First-principles data

rock salt GaN with Zn on 12.5% of the cation sites and Ge on 12.5% of the cation sites (stress-free, one quasi-random Ga36Zn6Ge6N48 cell) was studied in DFT-LDA (remark: not checked against measurements), where its lattice constant a equals 4.190 Å.
Within r2SCAN meta-GGA, Zn0.67Mg0.33O in the flat-layer P6_3/mmc-type hexagonal structure (planarity imposed), cation sites 2.08% occupied by Ce and 2.08% vacant for charge neutrality (stress-free, Zn30Mg16CeO48 SQS supercell, one configuration) (remark: not checked against measurements) is found to have a lattice constant a of 3.463 Å and a lattice constant c of 4.373 Å.